TM run on ordered Ta0.5Nb0.5SiC2 (P3m1), -1.5% biaxial strain parallel to (10-10) finished: density of states within about 0.2 eV of the Fermi energy = 0.356 states/eV per atom, energy difference ΔE with respect to the unstrained lattice = 7.603 meV/atom, average in-plane stress (tensile positive) = -6.766 GPa
r2SCAN+rVV10 run on Al2AsSb (P3m1), -0.5% biaxial strain in the (0001) plane finished: volume = 25.7 Å³ per atom